{"compound": "MoSiC2", "space_group": "R3m", "system": "neutral Si vacancy, 28-atom cell", "method": "GGA-PBEsol", "remark": "doubtful: the average over energy may be far from the value at the Fermi level itself, and can even change the other way", "N(E) within ~0.4 eV of EF [states/eV per atom]": 0.408}
{"compound": "ordered Cs0.25Rb0.75Au(11-20)", "space_group": "R-3m", "system": "11.5 Å film", "method": "HISS", "remark": "doubtful: it includes the strain energy of another functional's geometry", "surface formation energy [J/m^2]": 0.2}